Calculated properties

DFT-PBEsol predicts that diffusion of Pd along the fcc Rh Σ5 (210)[001] symmetric tilt GB (remark: the same calculation in r2SCAN missed its lab check) has a relative energy of substitutional Pd, referenced to the most stable Pd state there of 0.00 eV, a relative energy of the substitutional Pd–vacancy pair on Rh sites, referenced to the most stable Pd state there of 1.27 eV and an energy of the Pd interstitial/interstitialcy relative to the lowest-energy Pd configuration there of 1.22 eV.